formula	symmetry	case	theory	result
LaMg2Bi2	Cmcm, No. 63	-	r2SCAN+rVV10	number of interstitial electrons per formula unit 0.14
NaPtO(SO4)	C2/c, No. 15	-	r2SCAN shifted to the HSE06 gap	long-wavelength limit of the optical refractive index n∞ 2.78; refractive index at a wavelength of 589 nm 1.37
clinopyroxene magnesium metagermanate	-	Mg_Ge, in the growth limit that most favours this defect	r2SCAN with HSE06 band edges	ΔEf(q = +2) with the Fermi energy at the VBM 3.73 eV; ΔEf(q = +1) with the Fermi energy at the VBM 3.85 eV; ΔEf(q = -1) with the Fermi energy at the VBM 5.47 eV; ΔEf(q = -2) with the Fermi energy at the VBM 8.13 eV
PbBi2Te4 on Bi2Te2S	-	-	HSE06 with a spin-orbit shift	calculated bandgap of Bi2Te2S 0.576 eV; calculated bandgap of PbBi2Te4 0.449 eV
tungsten diselenide	P-6m2, No. 187	conduction electrons	HSE06 + SOC	largest ratio of power factor to scattering time at 300 K with a thermopower of at least 100 μV/K in magnitude 10 ×10¹⁰ W/(m K² s)
Sr2MnPd3Ge4	P-4m2, No. 115	-	r2SCAN + SOC	μ_orb of Mn (spins ∥ c) 0.007 Bohr magnetons; Mn orbital moment for magnetization along the a axis 0.009 Bohr magnetons
CuBe2GaS4	I-42m, No. 121	conduction electrons	HSE06 + SOC	thermoelectric power at 900 K and a carrier density of 1e+18 cm⁻³ -680 μV K⁻¹; thermoelectric power at 900 K and a carrier density of 1e+19 cm⁻³ -482 μV K⁻¹; thermoelectric power at 900 K and a carrier density of 1e+20 cm⁻³ -288 μV K⁻¹; thermoelectric power at 900 K and a carrier density of 1e+21 cm⁻³ -122 μV K⁻¹
FeAl2TeO8	Cmmm	-	r2SCAN + SOC	μ_orb of Fe (spins ∥ c) 0.014 Bohr magnetons; mL(Fe) with the spin axis along [0.01 1 0] 0.006 Bohr magnetons